Simulation summary

LaCu3Mn4O12 (P-1, #2) | r²SCAN | formation energy from the elements -1.87 eV atom⁻¹
LaRh4In4 (I4/mmm, #139) | r²SCAN | volumetric mass density 9.48 g cm⁻³ | cohesive energy per atom 4.48 eV atom⁻¹ | density of states at the Fermi energy 0.31 per eV per atom
SbO(PO4) (C2/c, #15) | PBE | volumetric mass density 4.26 g cm⁻³ | formation energy with respect to competing phases -74 meV/atom | cohesive energy per atom 4.83 eV atom⁻¹
NaCu3Ru4O12 (Im-3) | r²SCAN | formation energy from the elements -1.13 eV atom⁻¹
YCoGa2 (Cmcm, #63) | PBE | average volume per atom 17.5 Å³/atom
Cs2MgSiO4 (F-43m) | PBE | net magnetization 0.00 μB/atom
KLi2CuS2 (I4mm, #107) | r2SCAN+rVV10 | volumetric mass density 2.40 g cm⁻³ | formation energy with respect to competing phases 65 meV/atom | cohesive energy per atom 3.53 eV atom⁻¹
Mg(HSO4)F (Cc, #9) | r2SCAN+rVV10 | formation energy from the elements -2.08 eV atom⁻¹